{"formula": "AgAuCl5", "sg": "#12", "xc": "vdW-DF-cx", "remark": "doubtful: it relaxed to a cell whose proportions differ from the given one's by over 8%", "near-Fermi-level density of states (DOS, window half-width ≈ 0.2 eV) [states/eV per atom]": 0.393}
{"formula": "CoAg5Al", "sg": "I4mm", "xc": "DFT-PBEsol", "near-Fermi-level density of states (DOS, window half-width ≈ 0.2 eV) [states/eV per atom]": 0.649, "spin polarisation near the Fermi level [%]": -54.69, "maximum local spin moment [μ_B]": 1.751}
{"formula": "ordered Sc2P0.5As0.5Bi", "sg": "#10", "xc": "WC", "near-Fermi-level density of states (DOS, window half-width ≈ 0.2 eV) [states/eV per atom]": 0.278}
{"formula": "HfMo3C2N2", "sg": "C2/m", "xc": "DFT-HSE06", "near-Fermi-level density of states (DOS, window half-width ≈ 0.2 eV) [states/eV per atom]": 0.116}